DFT results

MnHfCl6 (R-3) by r2SCAN+U+rVV10 → theoretical density 3.91 g cm⁻³, formation energy ΔEcp relative to the most competing phases 28 meV/atom
LiAc2BiO6 (P2_1/c, #14) by r2SCAN → energy required to liberate one O2 molecule 2.02 eV per molecule, first-stage gravimetric O2 release capacity 1.0 %
TeS2 (C2, #5) by r2SCAN+rVV10 → mean atomic volume 27 Å^3/atom
LaCoO3 (P2_1/c, #14) by r2SCAN+U → energy difference ΔE = E(AFM) − E(FM) with both states in the same structure 25.8 meV per magnetic atom, shift in FM stabilisation energy relative to antiparallel order for each 1% of volume expansion 1.22 meV per magnetic atom, relative volume excess of the ferromagnetic state over the antiparallel spin state 0.10 %, ferromagnetic moment size normalised to that in the antiparallel configuration 1.02
NaHoO2 (R-3m, #166) by HSE06 → ΔEf -2.9 eV atom⁻¹
AgYbO2 (R-3m, #166) by r2SCAN → theoretical energy band gap 0.6 eV
Fe3VO6 (C2/c, #15) by r2SCAN+U → ΔEf -1.9 eV atom⁻¹
Sc4Hf3Os5 (P4/mmm, #123) by r2SCAN → theoretical density 12.50 g cm⁻³, formation energy ΔEcp relative to the most competing phases 19 meV/atom, E_coh 6.91 eV atom⁻¹, density of states at the Fermi level 0.13 per eV per atom
TlBiF6 (Pmn21) by r2SCAN → bulk modulus 74 GPa
tetragonal BiOCl (P4/nmm) by HSE06 → theoretical smallest direct gap 4.08 eV; vs lab value: smallest direct gap 3.5 eV (298 K, optical absorption)
CH3PCl3 (P1, #1) by r2SCAN+D4 → magnetic moment per atom 0.0 μB per atom
IO2 (Fdd2, #43) by HSE06 → theoretical smallest direct gap 3.28 eV
LaMnGa (Amm2, #38) by r2SCAN → ΔEf -0.4 eV atom⁻¹
FeO (I4/mmm, #139) by HSE06 → Eg (HSE06) 2.22 eV
AgAuTcI6 (R3, #146) by r2SCAN+rVV10 → theoretical density 6.52 g cm⁻³, formation energy ΔEcp relative to the most competing phases 28 meV/atom, E_coh 2.65 eV atom⁻¹
Na4AuB3O6 (Im-3m, #229) by PBE → theoretical smallest direct gap 0.80 eV
CoFeF6 (P2/m, #10) by r2SCAN+U fit to orders, Monte Carlo → Néel temperature TN from a fit to the energies of magnetic orderings 559 K
Cu4Ga (I4/m, #87) by r2SCAN → theoretical density 8.96 g cm⁻³, formation energy ΔEcp relative to the most competing phases 4 meV/atom, E_coh 3.76 eV atom⁻¹, density of states at the Fermi level 0.29 per eV per atom
MnPdGa (P6_3/mmc, #194) by r2SCAN+rVV10 → maximum local magnetic moment 3.99 Bohr magnetons, μ0M 1.07 T, spin polarization ratio at the Fermi energy (absolute value) 1 %, energy of the lowest non-ferromagnetic order relative to the ferromagnetic state 44 meV per magnetic atom
Cs3Cd2As2F13 (C2/m, #12) by r2SCAN → magnetic moment per atom 0.0 μB per atom
Mg2Ni6BH (P4/mmm, #123) by r2SCAN → theoretical density 6.58 g cm⁻³, E_coh 4.19 eV atom⁻¹, density of states at the Fermi level 0.103 per eV per atom
LiTi2B5C (Amm2, #38) by r2SCAN → mean atomic volume 8 Å^3/atom
Ho3Hg (Pnma, #62) by r2SCAN → theoretical density 9.99 g cm⁻³, density of states at the Fermi level 0.50 per eV per atom
KNa2BN2 (I4/mmm) by r2SCAN+rVV10 → ΔEf -0.7 eV atom⁻¹